Simulation summary

Compound, Theory, Remark, Reaction energy (each species adsorbed separately) [eV]
surface reaction HCl* + O* → OH* + Cl* on the W(110) surface, optB88-vdW//rev-vdW-DF2, not checked against measurements, -1.05